First-principles data

Formula & Space group & Theory & Remark & Energy relative to the composition-weighted average of Y4Zr3O12 and Y4Hf3O12 in their P-1 forms [meV/atom] \\
\hline
Y4Hf2ZrO12 & P1 & r2SCAN+rVV10 & doubtful: it includes the strain energy of another functional's geometry & -1.705 \\